## C_i near the SiO2/4H-SiC interface on the polar c-plane faces, 0.9 Å into the amorphous SiO2 from interface 1, the Si face, (0001), of 4H-SiC against SiO2, bonded to 1 C + 1 O + 1 Si at charge +2, bonded to 1 C + 2 Si at charge -2
TASK results
remark: one site in one model; one charge is only metastable; the defect moves or rebonds away from this site; the same calculation in HSE06 missed its lab check
Fermi level above the 4H-SiC VBM at which charge states +2 and +1 have equal formation energy: -0.16 eV
Fermi level above the 4H-SiC VBM at which charge states -1 and -2 have equal formation energy: 2.99 eV